Computed values

Within TASK on r2SCAN+rVV10 geometries, a shorted metal-ferroelectric-metal structure of Pca2_1 Hf<sub>0.5</sub>Zr<sub>0.5</sub>O<sub>2</sub>(111) with Ru(0001) as top and bottom electrodes (6 cation planes thick, ordered alloy, hcp Ru strained to fit the film, abrupt single-domain model, polarization counted from cubic fluorite, with Hf in place of all the outermost cations at its top interface, polarized away from the top interface) (remark: not checked against measurements) is found to have an out-of-plane electric field in the film (negative if it opposes the polarization) of 2.0 MV/cm.

atomic H adsorbed on Al/Sc-terminated Al3Sc(111) precovered with 3.0 (Cp) per nm² (2.03 nm² cell) was studied in rev-vdW-DF2 (remark: the surface itself rearranges; may include a further rebuilding of the surface), where its shortest bond from adsorbate H to surface Al equals 1.90 Å and its shortest bond from adsorbate H to surface Sc equals 2.04 Å.

Within hybrid DFT (HSE06), In on Hf's site next to Si on Hf's site in monoclinic HfO2 in P21/c (charge 0, spin 1/2, about C1 symmetry, nucleus: In with 6 O at 2.09 to 2.32 Å, part of the defect, 2.95 Å from the atom with the most spin) (remark: a lower, rearranged state exists; the isotropic part lacks core polarization) is found to have a principal ¹¹⁵In hyperfine value (smallest in size) of -10.0 MHz, a principal ¹¹⁵In hyperfine value (middle in size) of -12.9 MHz and a principal ¹¹⁵In hyperfine value (largest in size) of -13.4 MHz.

Within transition-state theory on RPBE//r2SCAN+rVV10, the reaction O-H* + O-SiHMe2* → (O)2SiMe2* + H2 (later ligand exchange; following O-H* + SiH2Me2 → O-SiHMe2* + H2; the grafted Si is bonded to one O of the surface) on amorphous SiO<sub>2</sub> surface with an OH density of 4.1 nm⁻² (surface cell area 1.45 nm²) (remark: r2SCAN+rVV10 missed its lab check on barriers; one patch of a glass that a learned potential made) is found to have a log10 of the rate constant of crossing the barrier in s⁻¹ (100 °C) of -10.7, a log10 of the rate constant of crossing the barrier in s⁻¹ (200 °C) of -6.1, a log10 of the rate constant of crossing the barrier in s⁻¹ (300 °C) of -3.1 and a log10 of the rate constant of crossing the barrier in s⁻¹ (400 °C) of -1.0.

AlH(CH<sub>3</sub>)<sub>2</sub>(ads) → AlH(CH<sub>3</sub>)(ads) + CH<sub>3</sub>(ads) on Al/Cu-terminated θ CuAl<sub>2</sub>(101) was studied in rev-vdW-DF2 (remark: it probably has a faster way to split), where its Al-C distance in the transition state (breaking bond) equals 2.48 Å, its magnitude of the transition state's imaginary frequency (rigid slab) equals 50 cm-1, its net Bader charge on the adsorbate in the transition state equals -0.26 e and its zero-point correction to the forward barrier equals -0.01 eV.

O<sub>Ge</sub> in germanium (Ge) (C2v center of charge -1, computed at the host's experimental unit-cell dimensions) was studied in hybrid DFT (HSE06), where its mean distance from O to 2 Ge neighbours (for the defect's O, 64-site cell, one k-point) equals 1.819 Å.

One I atom captured by the Si monovacancy in titanium disilicide (TiSi<sub>2</sub>) in No. 63 (most favorable of the nonequivalent Si sites, I surrounded by 4 Ti and 8 Si, counting the cost of creating the vacancy, I supplied by HI with H<sub>2</sub> evolution, Si chemical potential from its elemental phase) was studied in PBEsol on rescaled r2SCAN geometries (remark: not checked against measurements), where its solution energy (without zero-point energy) equals 3.94 eV and its solution energy (with zero-point energy from r2SCAN) equals 3.96 eV.

Within r2SCAN-D4/SMD//B3LYP-D4, Sn–O bond cleavage in Sn(OH)<sub>3</sub>-OSn(OH)<sub>3</sub> (a cluster model of SnO<sub>2</sub>) by H<sub>3</sub>PO<sub>4</sub> in aqueous solution (3 additional explicit H₂O, etchant at 1 mol L⁻¹, path starting with binding of the new group at the metal center) (remark: this method missed its lab check; the vibrations don't confirm a saddle; includes the metal's uptake of water; the metal may hold too few waters; forms with a further bridge, which can be much lower, were left out) is found to have a Gibbs energy of the first transition state relative to the separated reactants (Sn-O forms and H transfer, 25 °C) of -82.8 kJ/mol.

Within r2SCAN with a full core hole, an O atom (neighbours Ga at 1.91 Å (which has 4 O), Zn at 1.94 Å (4 O), Zn at 1.99 Å (3 O), Zn at 2.13 Å (4 O); 2.28 Å from the defect) at an O vacancy (charge +2; the missing O was bonded to 1 Ga and 3 Zn; nearest metals Zn at 2.2 Å, Zn at 2.3 Å, Zn at 2.3 Å, Ga at 2.7 Å and Zn at 3.2 Å) in amorphous In-Ga-Zn-O (In:Ga:Zn = 1:1:2) (broadening width 1 eV, energies corrected to reproduce the experimental peak in ZnO) (remark: such values missed their lab check; a learned potential made the glass) is found to have an onset of the O K-edge absorption (where the cross-section reaches 0.25 Mb) of 532.22 eV, a centroid of the O K-edge absorption (over 528 to 548 eV) of 538.59 eV, a peak energy of the O K-edge absorption (1st of 2 peaks) of 535.5 eV and a peak energy of the O K-edge absorption (2nd of 2 peaks) of 542.3 eV.

Within HISS, C<sub>O</sub> in magnesium oxide (MgO) (spin magnetic moments of 2 and 1 μB in charge states 0 and -1, respectively) (remark: such values missed their lab check) is found to have a vertical emission energy if radiative (electron capture at charge 0) of 2.05 eV, a vertical photoionization energy (electron release from charge -1) of 4.61 eV, a vertical emission energy if radiative (hole capture at charge -1) of 3.20 eV and a vertical photoionization energy (hole release from charge 0) of 5.76 eV.

Within ωB97M-V/C-PCM//B3LYP-D4, aqueous-phase silicon–nitrogen bond scission by two HF in silicon nitride modeled as the Si(NHSiH<sub>3</sub>)(NH<sub>2</sub>)<sub>2</sub>-NHSiH<sub>3</sub> cluster (associative reaction path, 1 M etchant as a preformed complex, 3 added explicit waters) (remark: this method missed its lab check) is found to have a Gibbs energy of the product complex relative to the separated reactants (25 °C) of -124.8 kJ/mol.

A Zn atom (with a share of the trapped electrons; neighbours O at 1.94, 2.00 and 2.09 Å; nearest metal Ga at 2.40 Å; 4.02 Å from the defect) at interstitial H (charge -1; as a hydroxyl; nearest metals Zn at 2.2 Å, Zn at 2.4 Å, Zn at 2.5 Å, Zn at 2.6 Å and Zn at 2.7 Å) in amorphous Ga-Zn oxide (Ga:Zn = 1:2) was studied in DFT (r2SCAN) (remark: such values missed their lab check; a learned potential made the glass; metals trap two of the electrons, and in HSE06 such forms are almost never as stable as charge +1; includes a lasting rearrangement of the glass), where its quadrupole coupling C_Q of ⁶⁷Zn equals -19.0 MHz and its field-gradient asymmetry η equals 0.29.

a single Cr adatom at a close-packed step of W(110) was studied in transition-state theory on RPBE with r2SCAN+rVV10's prefactor (remark: the same calculation in r2SCAN+rVV10 missed its lab check on barriers; functionals disagree on its spin), where its rate per path of descending the step by a hop (25 °C) equals 0.18 s⁻¹, its rate per path of descending the step by a hop (100 °C) equals 82 s⁻¹, its rate per path of descending the step by a hop (250 °C) equals 88000 s⁻¹ and its rate per path of descending the step by a hop (400 °C) equals 4.2e+06 s⁻¹.

platinum dialuminide (PtAl<sub>2</sub>) in No. 225 (fluorite type, uniaxial deformation normal to (100), transverse strains held at zero) was studied in DFT (r2SCAN) (remark: not checked against measurements; in r2SCAN an instability sets in before the peak), where its ideal strength in uniaxial strain (first peak of the true stress) equals 32.2 GPa, its engineering tensile strain at the peak stress equals 48 % and its ratio of the ideal strength to the longitudinal modulus equals 0.169.

HCOO adsorbed on the (0001) face of ruthenium with an existing adlayer of 2.5 acac/nm² (1.59 nm² cell, acac: acetylacetonate) was studied in rev-vdW-DF2, where its shortest bond from adsorbate O to surface Ru equals 2.13 Å, its longest O-C bond length within the adsorbate equals 1.27 Å and its C-H bond length within the adsorbate equals 1.11 Å.

Within HSE06 on r2SCAN geometries, an In atom (neighbours O at 2.02, 2.05, 2.06, 2.22 and 2.30 Å; nearest metal Zn at 2.84 Å; 3.43 Å from the defect) at an O vacancy (charge +2; the missing O was bonded to 2 In and 2 Zn; nearest metals In at 2.2 Å, Zn at 2.5 Å, Zn at 2.5 Å, Zn at 2.9 Å and Zn at 3.2 Å) in amorphous In-Ga-Zn oxide (In:Ga:Zn = 5:1:6) (remark: such values missed their lab check, which had only other elements; a learned potential made the glass; includes a lasting rearrangement of the glass) is found to have a quadrupole coupling C_Q of ¹¹⁵In of 265 MHz and a field-gradient asymmetry η of 0.41.

F on N's site (1.0 Å into the electrode from the electrode's outer plane that the polarization points towards; nearest its centre are F at 0.0 Å, Ti at 2.2 Å and Ti at 2.2 Å) in a stack of orthorhombic Hf0.5Zr0.5O2 between TiN(111) electrodes with 5.6 more O per nm² was studied in PBEsol on r2SCAN geometries (remark: atoms' shifts narrowly missed their lab check; one small model of the interface; the oxide has a head-to-head domain wall), where its initial-state N 1s binding-energy shift caused by the defect (mean over 2 atoms 3.0 Å from the defect's centre, the 3rd highest in value of 3 sorts there) equals 0.03 eV, its initial-state N 1s binding-energy shift caused by the defect (mean over 2 atoms 3.0 Å from the defect's centre, the 2nd highest in value of 3 sorts there) equals 0.10 eV, its initial-state N 1s binding-energy shift caused by the defect (one atom 3.0 Å from the defect's centre, the highest in value of 3 sorts there) equals 0.16 eV, its initial-state N 1s binding-energy shift caused by the defect (one atom 3.1 Å from the defect's centre, the lower in value of 2 sorts there) equals 0.09 eV and its initial-state N 1s binding-energy shift caused by the defect (mean over 2 atoms 3.1 Å from the defect's centre, the higher in value of 2 sorts there) equals 0.16 eV.

Within DFT (r2SCAN), C replacing O, plus added H, near the interface of an amorphous Al<sub>2</sub>O<sub>3</sub> layer on amorphous InGaZnO<sub>4</sub> (2.8 Å into the a-InGaZnO<sub>4</sub> from interface 1) (remark: one site in one model; includes a wider rearrangement of the stack; an unsure charge correction; its depth differs with its charge; not checked against measurements) is found to have a binding energy (positive if bound) relative to a free H atom (charge +4 before and after) of 2.17 eV.

Within HISS, near-interfacial V_O in model 2 of an amorphous HfO<sub>2</sub>/SiO<sub>2</sub> bilayer, both layers amorphous (0.6 Å into the amorphous SiO2 from interface 1, total charge 0, reaction: the O vacancy + H2 → 2 H on its cations) (remark: one path at one site in one model; the bonds that change differ from those named; not checked against measurements) is found to have a forward barrier of 2.33 eV, a reverse barrier of 2.80 eV and a reaction energy (final less initial state) of -0.47 eV.

Within r2SCAN+rVV10, the etch step CH3Cl(g) → CH3 (on 1 O) + Cl (on 1 Al), with the surface's O-Al and O-Al formed (CH3Cl breaking its C-Cl bond) on clean α-Al<sub>2</sub>O<sub>3</sub>(0001) surface (surface unit cell of 1.37 nm²) is found to have a Bader charge of the reacting O atom at the transition state of -1.58 e, a Bader charge of the reacting Al atom at the transition state of 2.56 e, a Bader charge of the reacting C atom at the transition state of 0.07 e and a Bader charge of the reacting Cl atom at the transition state of -0.65 e.

an orthorhombic (Pca2_1) Hf<sub>0.5</sub>Zr<sub>0.5</sub>O<sub>2</sub>(001) ferroelectric capacitor with Hf-terminated HfN(111) electrodes at zero bias (film thickness 8 cation planes, ordered cation arrangement, misfit strain taken up by rock-salt HfN, sharp interfaces, no domain walls, P measured from cubic fluorite) was studied in PBEsol with a finer k-mesh on r2SCAN+rVV10 geometries (remark: the same calculation in HSE06 missed its lab check; the electrode is strained by up to 5.3%; the film became distorted at an interface), where its electron barrier (interface that the polarization points toward) equals 0.33 eV.

Ti_4 on β-Mo<sub>2</sub>N-structured tetragonal W<sub>2</sub>N(001), bare surface (most stable structure located, not reacted with the substrate) was studied in DFT-PBEsol (remark: the same calculation in r2SCAN+rVV10 missed its lab check; the intact adatom is only metastable; rests on an intact structure that is metastable against reacting with the surface; the surface is metastable, as it has a lower form), where its binding energy per atom against isolated adatoms (positive if bound) equals 0.50 eV and its energy to detach one atom as an isolated adatom equals 1.17 eV.

Within RPBE//rev-vdW-DF2, SiH<sub>2</sub>I on the Si-terminated (112) surface of tetragonal WSi<sub>2</sub> bearing 4.8 CH<sub>3</sub> species per nm² (1.24 nm² surface supercell) (remark: the same calculation in rev-vdW-DF2 missed its lab check on clean surfaces; the surface itself rearranges; an adsorbed state may be short-lived) is found to have a change in adsorption energy from the clean surface (positive if weaker) of 1.29 eV.

Nb_6/β-Mo<sub>2</sub>N(001) (bare surface) (most stable structure located, not reacted with the substrate) was studied in r2SCAN+rVV10 (remark: this method missed its lab check; rests on an intact structure that is metastable against reacting with the surface; the slab's magnetism may be an artefact), where its binding energy per atom against isolated adatoms (positive if bound) equals 0.88 eV, its energy to detach one atom as an isolated adatom equals 1.12 eV, its energy per atom relative to the bulk metal equals 0.79 eV, its binding energy per atom against free atoms (positive if bound) equals 5.97 eV, its energy to split into adsorbed clusters of 4 and 2 atoms equals 1.33 eV and its energy to split into adsorbed clusters of 3 and 3 atoms equals 2.18 eV.